clean TiN(100), dicarbonyl(methylcyclopentadienyl)(nitrosyl)molybdenum adsorbed on a full inhibitor layer of butanethiol (bound by BuSH → C4H9S* + ½ H2; 5.6 per nm²), cell footprint 1.78 nm²; r2SCAN+rVV10 (remark: the reference layer relaxed to a lower form); closest-contact distance r_min from adsorbate H to inhibitor H 2.14 Å; h(Mo) of the precursor above the uppermost heavy atom of the unperturbed layer 3.9 Å; net Bader charge of the adsorbed molecule -0.01 e
bare Co(0001), bis(cyclopentadienyl)cobalt adsorbed on a full inhibitor layer of butanethiol (bound by BuSH → C4H9S* + ½ H2; 6.1 per nm²), less one molecule per cell,, 1.47 nm² cell; r2SCAN+rVV10; closest-contact distance r_min from adsorbate H to inhibitor H 2.26 Å; h(Co) of the precursor above the uppermost heavy atom of the unperturbed layer 2.0 Å; net Bader charge of the adsorbed molecule 0.06 e
W(110), with half a layer of O in threefold hollows (2×1), tetrakis(dimethylamido)hafnium adsorbed on a full inhibitor layer of butanethiol (bound by BuSH → C4H9S* + ½ H2; 5.3 per nm²), 1.70 nm² cell; r2SCAN+rVV10; closest-contact distance r_min from adsorbate H to inhibitor H 2.21 Å; h(Hf) of the precursor above the uppermost heavy atom of the unperturbed layer 3.0 Å; net Bader charge of the adsorbed molecule 0.02 e
bare Cu(111), tris(dimethylamino)silane adsorbed on a full inhibitor layer of aniline (bound by aniline → C6H6N* + ½ H2; 5.4 per nm²), 1.48 nm² cell; r2SCAN+rVV10; closest-contact distance r_min from adsorbate H to inhibitor H 2.14 Å; h(Si) of the precursor above the uppermost heavy atom of the unperturbed layer 4.0 Å; net Bader charge of the adsorbed molecule 0.00 e
bare ruthenium(0001), bis(ethylcyclopentadienyl)ruthenium adsorbed on a full inhibitor layer of butylsilane (bound by SiH3(nBu) → SiC4H10* + H2; 6.3 per nm²), cell footprint 1.57 nm²; r2SCAN+rVV10 (remark: the reference layer relaxed to a lower form); closest-contact distance r_min from adsorbate H to inhibitor H 2.10 Å; h(Ru) of the precursor above the uppermost heavy atom of the unperturbed layer 3.7 Å; net Bader charge of the adsorbed molecule 0.01 e
bare molybdenum(110), (cyclopentadienyl)indium adsorbed on a full inhibitor layer of butanethiol (bound by BuSH → C4H9S* + ½ H2; 5.9 per nm²), cell footprint 1.54 nm²; r2SCAN+rVV10; closest-contact distance r_min from adsorbate H to inhibitor H 2.43 Å; h(In) of the precursor above the uppermost heavy atom of the unperturbed layer 5.1 Å; net Bader charge of the adsorbed molecule 0.01 e